crystal; symmetry; functional; average electron effective mass [m_0]
Bi₂Te₂ClI; P3m1, #156; PBE+D3(BJ); 0.22